Computed values

DFT-r2SCAN predicts that F substituting for O (site 2 of 3) in BaO6Cl2 (Fdd2) (1 in 24) has a substitution energy E$_{sub}$ of -1.29 eV.
MACE-MPA-0 (machine-learned potential) predicts that the point defect $\mathrm{O_{S}}$ in Ag$_2$In$_2$SSe$_3$ (C2) (1 out of 4) has a substitution energy E$_{sub}$ of -0.77 eV.
DFT-PBEsol predicts that As substituting for Te (next to 4 Hg) in CdHg4Te5 (I-4) (1 in 15) has a substitution energy E$_{sub}$ of 0.91 eV.
PET-OMat-S (machine-learned potential) gives Ti substituting for Y in delafossite YCuO2 (R-3m) (1 in 7) a substitution energy E$_{sub}$ of 2.03 eV.
PET-OMat-S (machine-learned potential) predicts that the point defect $\mathrm{Mn_{Ru}}$ in RuRhPt$_2$Al$_4$ (P4mm) (1 out of 4) has a substitution energy E$_{sub}$ of 1.27 eV.
WC predicts that Si substituting for Ga in La3Ga (P63/mmc) (1 in 6) (remark: doubtful: it includes the strain energy of another functional's geometry) has a substitution energy E$_{sub}$ of -0.25 eV.
DFT-HSE06 predicts that Mg substituting for Na in K3NaCu2As2 (Pm) (1 in 4) (remark: doubtful) has a substitution energy E$_{sub}$ of 1.19 eV.
DFT-HSE06 gives the point defect $\mathrm{Te_{Se}}$ (next to 6 La) in La$_4$YSe$_5$ (I4/mmm) (1 out of 25) a substitution energy E$_{sub}$ of 1.03 eV.
r²SCAN+rVV10 gives Cu substituting for Ni (site 3 of 3) in Pt4PdNi3Ge8 (Cm) (1 in 6) (remark: doubtful: it includes the strain energy of another functional's geometry) a substitution energy E$_{sub}$ of 0.96 eV.
DFT (LDA) gives the point defect $\mathrm{Cd_{Cu}}$ in RbCu$_4$Se$_3$ (P4/mmm) (1 out of 16) (remark: doubtful: it includes the strain energy of another functional's geometry) a substitution energy E$_{sub}$ of -0.24 eV.
PET-OMat-S (machine-learned potential) gives Al substituting for As in a sheet of SnAsTe3 (1 in 7) a substitution energy E$_{sub}$ of -0.95 eV.
r²SCAN+rVV10 predicts that the point defect $\mathrm{Ti_{Sc}}$ in Sc$_6$TeO$_{12}$ (R$\bar{3}$) (1 out of 12) (remark: doubtful: the cell isn't fully relaxed) has a substitution energy E$_{sub}$ of 2.10 eV.